DFT results

1. Mo3Ni in Pm-3m: EAM (force field) V/N 15.8 Å3/atom
2. BiPb3Sb5Te12, isolated sheet: PBE0@PBE computed Eg (direct) 1.945 eV
3. MnSc2Ba2O6 in I4/mmm, no. 139: rSCAN maximum site-projected spin moment 3.680 Bohr magnetons
4. Al4NP2As in R3m, no. 160: PET-OMat-S (machine-learned potential) lowest optical-branch frequency at the BZ center (negative for an imaginary mode) 66.83 cm^-1
5. HfFe2SrO6 in R3, no. 146, ε_biax = +3% in the (0001) plane, all other strains zero: optB88-vdW (remark: doubtful) electron band mass 4.32 m_e
6. PbTiCO in P3m1: optB88-vdW V/N 16.8 Å3/atom
7. Pb3Sn in P-4m2, no. 115: SCAN (remark: doubtful: it includes the strain energy of another functional's geometry) E_form 0.09 eV/atom
8. NbAlPb2O6 in Pmm2, no. 25, biaxial ε∥ = +1.5%, (001) plane: DFT (LDA) longest center-to-vertex distance in the Al coordination polyhedron 1.981 Å, strain along the (001) plane normal -1.202 %
9. Hg2SeTe in R3m, -1% uniaxial strain along [0001]: PBE+D3 E_strain 0.474 meV per atom, uniaxial stress σ (positive in tension) -0.424 GPa
10. CrCuK4S4 in I222, no. 23, ε_biax = +2% in the (001) plane, all other strains zero: DFT (PBEsol) magnetic moment per atom 0.30 μB per atom
11. CoAg2Cu in R3m, -3% uniaxial strain along [0001]: EAM (force field) E_strain 6.700 meV per atom, uniaxial stress σ (positive in tension) -4.929 GPa
12. ReTaS2Te2 in P-6m2, no. 187: PBE+D3(BJ) E_form -0.53 eV/atom